Computed values

Formula & Symmetry & Functional & Result & lab value \\
\hline
fergusonite neodymium niobate & - & DFT-PBEsol & full-QHA αV/3 at 300 K (PBEsol) 12.4 ppm/K; proportion of the positive thermal expansion contribution cancelled by negative-Grüneisen phonons at 300 K in PBEsol 0.0 % & linear thermal expansion coefficient 10.3 10⁻⁶/K (fergusonite, dilatometry) \\
yttrium iridium phosphide (YIr2P2) & P-3m1, no. 164 & DFT-PBEsol & full-QHA αV/3 at 300 K (PBEsol) 7.7 ppm/K; PBEsol percentage of the other modes' thermal expansion cancelled at 300 K by phonons that stiffen on expansion 0.0 %; abs(mean αL) (PBEsol, 300 K) 7.4 ppm/K & - \\
protactinium iridium phosphide (PaIr2P2) & P-3m1, no. 164 & DFT-PBEsol & full-QHA αV/3 at 300 K (PBEsol) 6.6 ppm/K; PBEsol percentage of the other modes' thermal expansion cancelled at 300 K by phonons that stiffen on expansion 0.0 %; abs(mean αL) (PBEsol, 300 K) 6.4 ppm/K & - \\
magnesium tin antimonide (MgSnSb2) & P-4m2, no. 115 & DFT-PBEsol & full-QHA αV/3 at 300 K (PBEsol) 3.6 ppm/K; PBEsol percentage of the other modes' thermal expansion cancelled at 300 K by phonons that stiffen on expansion 62 % & - \\
YBe2Al2 intermetallic & I4/mmm, no. 139 & DFT-PBEsol & full-QHA αV/3 at 300 K (PBEsol) 11.0 ppm/K; PBEsol percentage of the other modes' thermal expansion cancelled at 300 K by phonons that stiffen on expansion 0.0 % & - \\
yttrium aluminum germanide (Y2AlGe2) & P4/mbm, no. 127 & DFT-PBEsol & full-QHA αV/3 at 300 K (PBEsol) 16.3 ppm/K; PBEsol percentage of the other modes' thermal expansion cancelled at 300 K by phonons that stiffen on expansion 0.0 %; mismatch of mean αL(300 K) with 21 × 10⁻⁶ K⁻¹ (DFT-PBEsol) 6.1 ppm/K & - \\
lithium lanthanum iodide (LiLaI2) & R-3m, no. 166 & PBEsol, fully quasi-harmonic & full-QHA αV/3 at 300 K (PBEsol) 33.0 ppm/K & - \\
Zr5ZnSn3 & P63/mcm & DFT-PBEsol & full-QHA αV/3 at 300 K (PBEsol) 9.4 ppm/K; PBEsol percentage of the other modes' thermal expansion cancelled at 300 K by phonons that stiffen on expansion 0.0 % & - \\
BaPbSn & P3m1 & PBEsol, fully quasi-harmonic & full-QHA αV/3 at 300 K (PBEsol) 16.5 ppm/K & - \\
molybdenum phosphide (Mo2P3) & P-6m2, no. 187 & DFT-PBEsol & full-QHA αV/3 at 300 K (PBEsol) 4.5 ppm/K; PBEsol percentage of the other modes' thermal expansion cancelled at 300 K by phonons that stiffen on expansion 1 % & - \\
NbBe2 intermetallic & Fd-3m, no. 227 & PBEsol, fully quasi-harmonic & full-QHA αV/3 at 300 K (PBEsol) 7.4 ppm/K & - \\
TbLuW2C3 & Cm & DFT-PBEsol & full-QHA αV/3 at 300 K (PBEsol) 5.3 ppm/K; PBEsol percentage of the other modes' thermal expansion cancelled at 300 K by phonons that stiffen on expansion 0.0 %; abs(mean αL) (PBEsol, 300 K) 5.2 ppm/K & - \\
AuGa intermetallic & Pnma, no. 62 & PBEsol, fully quasi-harmonic & full-QHA αV/3 at 300 K (PBEsol) 20.1 ppm/K & - \\
Ca3Zn6Ga5 intermetallic & Immm, no. 71 & DFT-PBEsol & full-QHA αV/3 at 300 K (PBEsol) 24.1 ppm/K; PBEsol percentage of the other modes' thermal expansion cancelled at 300 K by phonons that stiffen on expansion 0.0 %; mismatch of mean αL(300 K) with 21 × 10⁻⁶ K⁻¹ (DFT-PBEsol) 0.2 ppm/K & - \\
half-Heusler LiGaSn & - & DFT-PBEsol & full-QHA αV/3 at 300 K (PBEsol) 20.7 ppm/K; PBEsol percentage of the other modes' thermal expansion cancelled at 300 K by phonons that stiffen on expansion 0.0 % & - \\
neodymium ruthenium beryllium carbide (NdRu2BeC) & Cmcm, no. 63 & DFT-PBEsol & full-QHA αV/3 at 300 K (PBEsol) 7.5 ppm/K; PBEsol percentage of the other modes' thermal expansion cancelled at 300 K by phonons that stiffen on expansion 0.0 % & - \\
thorium tetraboride & P4/mbm, no. 127 & DFT-PBEsol & full-QHA αV/3 at 300 K (PBEsol) 5.1 ppm/K; PBEsol percentage of the other modes' thermal expansion cancelled at 300 K by phonons that stiffen on expansion 0.0 % & - \\
B2 C6 Sr1 & P6/mmm, no. 191 & DFT-PBEsol & full-QHA αV/3 at 300 K (PBEsol) 4.3 ppm/K; PBEsol percentage of the other modes' thermal expansion cancelled at 300 K by phonons that stiffen on expansion 12 %; thermal pressure coefficient (∂P/∂T)_V over 300–1000 K (PBEsol) 1.65 MPa/K & - \\
B2 C2 La1 & I4/mcm, no. 140 & PBEsol, fully quasi-harmonic & full-QHA αV/3 at 300 K (PBEsol) 5.2 ppm/K & - \\
Mg2Pd5Hg2Zn intermetallic & P4/mmm, no. 123 & DFT-PBEsol & full-QHA αV/3 at 300 K (PBEsol) 16.4 ppm/K; PBEsol percentage of the other modes' thermal expansion cancelled at 300 K by phonons that stiffen on expansion 0.0 % & - \\
Pd2Ga intermetallic & Pnma, no. 62 & DFT-PBEsol & full-QHA αV/3 at 300 K (PBEsol) 13.2 ppm/K; PBEsol percentage of the other modes' thermal expansion cancelled at 300 K by phonons that stiffen on expansion 0.0 % & - \\
P1 Si1 Tc1 & Cm, no. 8 & PBEsol, fully quasi-harmonic & full-QHA αV/3 at 300 K (PBEsol) 6.3 ppm/K & - \\
B2 C2 Lu1 & P4/mbm, no. 127 & DFT-PBEsol & full-QHA αV/3 at 300 K (PBEsol) 6.9 ppm/K; PBEsol percentage of the other modes' thermal expansion cancelled at 300 K by phonons that stiffen on expansion 0.0 % & - \\
Ac1 B2 C2 & P4/mbm, no. 127 & PBEsol, fully quasi-harmonic & full-QHA αV/3 at 300 K (PBEsol) 4.8 ppm/K & - \\
rubidium erbium oxide (RbErO2) & R-3m, no. 166 & PBEsol, fully quasi-harmonic & full-QHA αV/3 at 300 K (PBEsol) 14.1 ppm/K & - \\
BaPtSn3 & I4mm & DFT-PBEsol & full-QHA αV/3 at 300 K (PBEsol) 13.5 ppm/K; PBEsol percentage of the other modes' thermal expansion cancelled at 300 K by phonons that stiffen on expansion 0.0 % & - \\
Tm2ZnGa3 intermetallic & P3m1, no. 156 & DFT-PBEsol & full-QHA αV/3 at 300 K (PBEsol) 16.5 ppm/K; PBEsol percentage of the other modes' thermal expansion cancelled at 300 K by phonons that stiffen on expansion 0.0 %; mismatch of mean αL(300 K) with 21 × 10⁻⁶ K⁻¹ (DFT-PBEsol) 5.8 ppm/K & - \\
PrPdZn4 & P-6m2 & DFT-PBEsol & full-QHA αV/3 at 300 K (PBEsol) 18.5 ppm/K; PBEsol percentage of the other modes' thermal expansion cancelled at 300 K by phonons that stiffen on expansion 0.0 %; mismatch of mean αL(300 K) with 21 × 10⁻⁶ K⁻¹ (DFT-PBEsol) 4.3 ppm/K & - \\
MgHfN2 & I41/amd & PBEsol, fully quasi-harmonic & full-QHA αV/3 at 300 K (PBEsol) 9.5 ppm/K & - \\
PaNi2 & Fd-3m & DFT-PBEsol & full-QHA αV/3 at 300 K (PBEsol) 14.1 ppm/K; PBEsol percentage of the other modes' thermal expansion cancelled at 300 K by phonons that stiffen on expansion 0.0 % & - \\
Na3TbTl4 intermetallic & I-4m2, no. 119 & DFT-PBEsol & full-QHA αV/3 at 300 K (PBEsol) 29.2 ppm/K; PBEsol percentage of the other modes' thermal expansion cancelled at 300 K by phonons that stiffen on expansion 0.0 %; (∂T/∂P)_S at 300 K from PBEsol 14.1 K/GPa & - \\
Er2NiSn6 intermetallic & Cmmm, no. 65 & DFT-PBEsol & full-QHA αV/3 at 300 K (PBEsol) 15.5 ppm/K; PBEsol percentage of the other modes' thermal expansion cancelled at 300 K by phonons that stiffen on expansion 0.0 % & - \\